Simulation summary

[r²SCAN+rVV10] CdAlGeAs3 (I-42d, tetragonal): density = 5.02 g/cc, energy above the convex hull of competing phases = 19 meV/atom, crystal binding energy relative to isolated atoms = 3.32 eV/atom
[r2SCAN meta-GGA] intermetallic Na2Mg3Pb2 (Ibam, orthorhombic): net spin moment = 0.00 μ_B/atom
[r2SCAN meta-GGA] ruthenium rhenium oxide (RuReO4) (Pnc2, orthorhombic): net spin moment = 0.00 μ_B/atom
[r2SCAN meta-GGA] MoB2O6 (P1, triclinic), (001) surface: specific surface energy = 0.36 J m-2